gaseous N2F2, name: difluorodiazene by binary-encounter-Bethe (BEB) theory on G0W0 levels//ωB97X-D3(BJ) (remark: not checked against measurements) -> kiz (Maxwellian, Te = 2 eV) 1.6e-17 m³/s, kiz (Maxwellian, Te = 3 eV) 2.5e-16 m³/s, kiz (Maxwellian, Te = 5 eV) 2.8e-15 m³/s, kiz (Maxwellian, Te = 10 eV) 2.2e-14 m³/s
gaseous RuOCl2, name: dichlorooxoruthenium by binary-encounter-Bethe (BEB) theory on G0W0 levels//ωB97X-D3(BJ) (remark: not checked against measurements; a ground state's spin is unsure) -> kiz (Maxwellian, Te = 2 eV) 2.8e-16 m³/s, kiz (Maxwellian, Te = 3 eV) 2.5e-15 m³/s, kiz (Maxwellian, Te = 5 eV) 1.7e-14 m³/s, kiz (Maxwellian, Te = 10 eV) 9.1e-14 m³/s
gaseous GeS, name: germanium monosulfide by binary-encounter-Bethe (BEB) theory on G0W0 levels//ωB97X-D3(BJ) (remark: not checked against measurements) -> kiz (Maxwellian, Te = 2 eV) 4.2e-16 m³/s, kiz (Maxwellian, Te = 3 eV) 3e-15 m³/s, kiz (Maxwellian, Te = 5 eV) 1.7e-14 m³/s, kiz (Maxwellian, Te = 10 eV) 7.3e-14 m³/s
gaseous SiMe3(NC4H8), name: trimethyl(pyrrolidino)silane by binary-encounter-Bethe (BEB) theory on G0W0 levels//ωB97X-D3(BJ) (remark: not checked against measurements) -> kiz (Maxwellian, Te = 2 eV) 6.7e-16 m³/s, kiz (Maxwellian, Te = 3 eV) 5.4e-15 m³/s, kiz (Maxwellian, Te = 5 eV) 3.5e-14 m³/s, kiz (Maxwellian, Te = 10 eV) 1.9e-13 m³/s
gaseous AsH2(SiH3), name: (silyl)arsine by binary-encounter-Bethe (BEB) theory on G0W0 levels//ωB97X-D3(BJ) (remark: not checked against measurements) -> kiz (Maxwellian, Te = 2 eV) 3.3e-16 m³/s, kiz (Maxwellian, Te = 3 eV) 2.7e-15 m³/s, kiz (Maxwellian, Te = 5 eV) 1.7e-14 m³/s, kiz (Maxwellian, Te = 10 eV) 8.1e-14 m³/s
gaseous Ga(OMe)2, name: dimethoxogallium by binary-encounter-Bethe (BEB) theory on G0W0 levels//ωB97X-D3(BJ) (remark: not checked against measurements) -> kiz (Maxwellian, Te = 2 eV) 3.5e-16 m³/s, kiz (Maxwellian, Te = 3 eV) 2.6e-15 m³/s, kiz (Maxwellian, Te = 5 eV) 1.6e-14 m³/s, kiz (Maxwellian, Te = 10 eV) 8.5e-14 m³/s
gaseous AsF3, name: arsenic trifluoride by binary-encounter-Bethe (BEB) theory on G0W0 levels//ωB97X-D3(BJ) (remark: not checked against measurements) -> kiz (Maxwellian, Te = 2 eV) 2.3e-17 m³/s, kiz (Maxwellian, Te = 3 eV) 3.5e-16 m³/s, kiz (Maxwellian, Te = 5 eV) 3.8e-15 m³/s, kiz (Maxwellian, Te = 10 eV) 2.9e-14 m³/s
gaseous VO(OH), name: hydroxooxovanadium by binary-encounter-Bethe (BEB) theory on Hartree-Fock orbitals with an ωB97M-V threshold (remark: not checked against measurements) -> kiz (Maxwellian, Te = 2 eV) 1.9e-16 m³/s
gaseous MoCl3Br, name: bromotrichloromolybdenum by binary-encounter-Bethe (BEB) theory on G0W0 levels//ωB97X-D3(BJ) (remark: not checked against measurements) -> kiz (Maxwellian, Te = 2 eV) 4.6e-16 m³/s, kiz (Maxwellian, Te = 3 eV) 4e-15 m³/s, kiz (Maxwellian, Te = 5 eV) 2.7e-14 m³/s, kiz (Maxwellian, Te = 10 eV) 1.4e-13 m³/s
gaseous Fe(OAc)3, name: tris(acetato)iron by binary-encounter-Bethe (BEB) theory on G0W0 levels//ωB97X-D3(BJ) (remark: not checked against measurements) -> kiz (Maxwellian, Te = 2 eV) 3e-16 m³/s, kiz (Maxwellian, Te = 3 eV) 3.1e-15 m³/s, kiz (Maxwellian, Te = 5 eV) 2.5e-14 m³/s, kiz (Maxwellian, Te = 10 eV) 1.5e-13 m³/s
gaseous SiBrI2, name: bromodiiodosilyl radical by binary-encounter-Bethe (BEB) theory on G0W0 levels//ωB97X-D3(BJ) (remark: not checked against measurements) -> kiz (Maxwellian, Te = 2 eV) 9.5e-16 m³/s, kiz (Maxwellian, Te = 3 eV) 6.9e-15 m³/s, kiz (Maxwellian, Te = 5 eV) 3.8e-14 m³/s, kiz (Maxwellian, Te = 10 eV) 1.7e-13 m³/s
gaseous Sb(tBu)Cl2, name: (tert-butyl)dichloroantimony by binary-encounter-Bethe (BEB) theory on Hartree-Fock orbitals with an ωB97M-V threshold (remark: not checked against measurements) -> kiz (Maxwellian, Te = 2 eV) 4.8e-16 m³/s, kiz (Maxwellian, Te = 3 eV) 3.9e-15 m³/s, kiz (Maxwellian, Te = 5 eV) 2.6e-14 m³/s, kiz (Maxwellian, Te = 10 eV) 1.4e-13 m³/s